DFT results

Within r2SCAN, La_Hf-N_O in hafnon (hafnium silicate) (defect charge 0, Cs point symmetry) is found to have a N–Si bond length at the defect of 1.762 Å and a net μ_spin of 2 μ_B.